[r2SCAN] CrPd15In4 (P4/mmm): mean Bader basin volume V_Bader of Cr = 10.8 Å3, mean Bader basin volume V_Bader of Pd = 16.4 Å3, mean Bader basin volume V_Bader of In = 14.6 Å3
[r2SCAN] SrLa3Pt8 (R3m): mean Bader basin volume V_Bader of Sr = 16.2 Å3, mean Bader basin volume V_Bader of La = 19.7 Å3, mean Bader basin volume V_Bader of Pt = 20.5 Å3
[r2SCAN] RhPdPt (Pmmn): mean Bader basin volume V_Bader of Rh = 13.7 Å3, mean Bader basin volume V_Bader of Pd = 14.1 Å3, mean Bader basin volume V_Bader of Pt = 16.0 Å3
[r2SCAN] Pr3Ru2Ge2 (Pbcm): mean Bader basin volume V_Bader of Pr = 21.8 Å3, mean Bader basin volume V_Bader of Ru = 22.8 Å3, mean Bader basin volume V_Bader of Ge = 23.7 Å3
[r2SCAN] MnPd2Pt8 (C2/m): mean Bader basin volume V_Bader of Mn = 9.3 Å3, mean Bader basin volume V_Bader of Pd = 13.9 Å3, mean Bader basin volume V_Bader of Pt = 16.1 Å3
[r2SCAN] BaLaMgNbO6 (F-43m): mean Bader basin volume V_Bader of Ba = 20.5 Å3, mean Bader basin volume V_Bader of La = 19.2 Å3, mean Bader basin volume V_Bader of Mg = 4.3 Å3, mean Bader basin volume V_Bader of Nb = 8.4 Å3, mean Bader basin volume V_Bader of O = 13.0 Å3
[r2SCAN] MnScSe3 (C2/m): mean Bader basin volume V_Bader of Mn = 11.5 Å3, mean Bader basin volume V_Bader of Sc = 10.8 Å3, mean Bader basin volume V_Bader of Se = 31.0 Å3
[r2SCAN] Au7Sb3 (Immm): mean Bader basin volume V_Bader of Au = 22.1 Å3, mean Bader basin volume V_Bader of Sb = 21.2 Å3
[r2SCAN] NiPt2Zn4 (R-3m): mean Bader basin volume V_Bader of Ni = 11.8 Å3, mean Bader basin volume V_Bader of Pt = 21.0 Å3, mean Bader basin volume V_Bader of Zn = 12.2 Å3
[r2SCAN+rVV10] Pb2O(OH)I (C2/m): mean Bader basin volume V_Bader of Pb = 28.4 Å3, mean Bader basin volume V_Bader of O = 16.8 Å3, mean Bader basin volume V_Bader of H = 2.6 Å3, mean Bader basin volume V_Bader of I = 54.2 Å3
[r2SCAN] Cu8ZnAl2 (P-1): mean Bader basin volume V_Bader of Cu = 13.2 Å3, mean Bader basin volume V_Bader of Zn = 12.4 Å3, mean Bader basin volume V_Bader of Al = 7.3 Å3
[r2SCAN+rVV10] Y3Se2S2 (C2/m): mean Bader basin volume V_Bader of Y = 15.1 Å3, mean Bader basin volume V_Bader of Se = 34.8 Å3, mean Bader basin volume V_Bader of S = 32.5 Å3
[r2SCAN+rVV10] TeSeO (P21/m): mean Bader basin volume V_Bader of Te = 19.6 Å3, mean Bader basin volume V_Bader of Se = 29.5 Å3, mean Bader basin volume V_Bader of O = 12.7 Å3
[r2SCAN] sodium pentafluorotellurate(IV) (Pnma): mean Bader basin volume V_Bader of Na = 8.3 Å3, mean Bader basin volume V_Bader of Te = 17.7 Å3, mean Bader basin volume V_Bader of F = 15.9 Å3
[r2SCAN] SrCaPd2 (P4/mmm): mean Bader basin volume V_Bader of Sr = 18.1 Å3, mean Bader basin volume V_Bader of Ca = 14.3 Å3, mean Bader basin volume V_Bader of Pd = 30.7 Å3
[r2SCAN+rVV10] C14H9NOS (P21): mean Bader basin volume V_Bader of C = 10.5 Å3, mean Bader basin volume V_Bader of H = 6.2 Å3, mean Bader basin volume V_Bader of O = 17.9 Å3, mean Bader basin volume V_Bader of N = 24.8 Å3, mean Bader basin volume V_Bader of S = 24.4 Å3
[r2SCAN] YPd2B2C (I4/mmm): mean Bader basin volume V_Bader of Y = 14.4 Å3, mean Bader basin volume V_Bader of Pd = 16.7 Å3, mean Bader basin volume V_Bader of B = 5.9 Å3, mean Bader basin volume V_Bader of C = 16.2 Å3
[r2SCAN] Mg4CdS5 (P3m1): mean Bader basin volume V_Bader of Mg = 6.4 Å3, mean Bader basin volume V_Bader of Cd = 20.1 Å3, mean Bader basin volume V_Bader of S = 37.3 Å3
[r2SCAN] RaGa2Sb2O7 (R32): mean Bader basin volume V_Bader of Ra = 30.7 Å3, mean Bader basin volume V_Bader of Ga = 9.0 Å3, mean Bader basin volume V_Bader of Sb = 25.4 Å3, mean Bader basin volume V_Bader of O = 17.8 Å3
[r2SCAN+rVV10] C4H7NO5 (P212121): mean Bader basin volume V_Bader of C = 5.4 Å3, mean Bader basin volume V_Bader of H = 3.0 Å3, mean Bader basin volume V_Bader of O = 15.5 Å3, mean Bader basin volume V_Bader of N = 15.4 Å3
[r2SCAN] La2ScTiS6 (P21/c): mean Bader basin volume V_Bader of La = 20.6 Å3, mean Bader basin volume V_Bader of Sc = 9.9 Å3, mean Bader basin volume V_Bader of Ti = 9.8 Å3, mean Bader basin volume V_Bader of S = 26.8 Å3
[r2SCAN+rVV10] La2SbO (P4/nmm): mean Bader basin volume V_Bader of La = 22.7 Å3, mean Bader basin volume V_Bader of Sb = 44.6 Å3, mean Bader basin volume V_Bader of O = 12.6 Å3
[r2SCAN] BaY3Ru (P63/mmc): mean Bader basin volume V_Bader of Ba = 36.0 Å3, mean Bader basin volume V_Bader of Y = 31.6 Å3, mean Bader basin volume V_Bader of Ru = 39.0 Å3
[r2SCAN+rVV10] Zn3In2Te6 (R3): mean Bader basin volume V_Bader of Zn = 17.3 Å3, mean Bader basin volume V_Bader of In = 23.9 Å3, mean Bader basin volume V_Bader of Te = 41.2 Å3
[r2SCAN] Sc2ZrNi4Ge2Si2 (Immm): mean Bader basin volume V_Bader of Sc = 10.3 Å3, mean Bader basin volume V_Bader of Zr = 14.4 Å3, mean Bader basin volume V_Bader of Ni = 13.6 Å3, mean Bader basin volume V_Bader of Ge = 15.9 Å3, mean Bader basin volume V_Bader of Si = 19.2 Å3
[r2SCAN] BaBiO2I (Cmcm): mean Bader basin volume V_Bader of Ba = 25.9 Å3, mean Bader basin volume V_Bader of Bi = 23.1 Å3, mean Bader basin volume V_Bader of O = 15.5 Å3, mean Bader basin volume V_Bader of I = 47.8 Å3
[r2SCAN] La2NiIr3Sb4 (P-4m2): mean Bader basin volume V_Bader of La = 22.2 Å3, mean Bader basin volume V_Bader of Ni = 15.7 Å3, mean Bader basin volume V_Bader of Ir = 24.0 Å3, mean Bader basin volume V_Bader of Sb = 21.2 Å3
[r2SCAN] Ag3PSe4 (Pmn21): mean Bader basin volume V_Bader of Ag = 22.0 Å3, mean Bader basin volume V_Bader of P = 15.4 Å3, mean Bader basin volume V_Bader of Se = 28.4 Å3
[r2SCAN] Ba2Pt5Si4 (C2/m): mean Bader basin volume V_Bader of Ba = 26.5 Å3, mean Bader basin volume V_Bader of Pt = 26.0 Å3, mean Bader basin volume V_Bader of Si = 12.3 Å3
[r2SCAN+U] Mn3VO8 (Cmc21): mean Bader basin volume V_Bader of Mn = 6.7 Å3, mean Bader basin volume V_Bader of V = 6.9 Å3, mean Bader basin volume V_Bader of O = 12.0 Å3
[r2SCAN] Ni3Pt4Al (I4/mmm): mean Bader basin volume V_Bader of Ni = 10.2 Å3, mean Bader basin volume V_Bader of Pt = 17.9 Å3, mean Bader basin volume V_Bader of Al = 4.7 Å3
[r2SCAN] ZrIrPdGa (F-43m): mean Bader basin volume V_Bader of Zr = 12.2 Å3, mean Bader basin volume V_Bader of Ir = 22.0 Å3, mean Bader basin volume V_Bader of Pd = 17.5 Å3, mean Bader basin volume V_Bader of Ga = 13.1 Å3